Al₂Co₄NbTi [P4̄m2, No. 115], +1% biaxial strain in the (001) plane; DFT-PBE; computed electronic band gap 0.0 eV